Computed values

1. tetragonal In2MgGeN4 (space group I-42m): r²SCAN bulk modulus 149 GPa